First-principles data

| compound | space group | case | functional | result |
|---|---|---|---|---|
| Al2La2Ge(100) surface | Cmcm | 6.1 Å film | r²SCAN | mean distance to the nearest neighbour 2.824 Å; shortest distance between two atoms 2.491 Å |
| SnSrS2(100) surface | Pmn21 | 10.4 Å film | GGA-PBEsol | mean distance to the nearest neighbour 2.715 Å; distance between the film's outermost nuclei 8.212 Å; shortest distance between two atoms 2.449 Å |